Calculated properties

compound  space group  theory  G [GPa]  modulus of elasticity in tension [GPa]
P2Rh2Sr  I4/mmm, no. 139  r2SCAN  40  106
inverse trirutile Cr2O6W  P42/mnm, no. 136  r2SCAN+U  114.9  296
B4CMo2  P63/mmc, no. 194  r2SCAN  228  551
Rh2Se4Zn  Fd-3m, no. 227  r2SCAN  39  104